First-principles data

| Crystal | Symmetry | Case | Functional | Remark | Result |
|---|---|---|---|---|---|
| SSb6Te8 | Cm | sheet, 1 layer | HSE06+D3 | doubtful | ionization potential 5.41 eV |
| AsSr(11-20) slab | P-6m2 | 12.0 Å film | r2SCAN+SOC | doubtful: the gap is so narrow that the bands may be crossed or inverted | computed band gap 0.06 eV |